DFT results

Task: estimate the r²SCAN result for CoAlRuCu (I4/mmm) (remark: doubtful: the cell and its end members may not have kept one structure).
Answer: mixing energy relative to CoRu₂Cu and CoAl₂Cu in the P4/mmm structure -119.9 meV/atom

Q: What does LDA give for AlCo₂Cu₂Ru₃ (I4mm, No. 107) (remark: doubtful: it includes the strain energy of another functional's geometry)?
A: The mixing energy relative to CoRu₂Cu and CoAl₂Cu in the P4/mmm structure is -31.58 meV/atom.